The (001) surface plane of tetragonal B4 Co4 Th1 Y1 (space group P4/mmm) (NM calculation) was studied in DFT (r2SCAN), where its work function φ equals 2.05 eV.